Simulation summary

Be3Se2S [C2/m]
functional: sX-LDA
remark: doubtful: it includes the strain energy of another functional's geometry
ΔH_mix relative to BeSe (P-3m1) and BeS (P-3m1): 2.217 meV per atom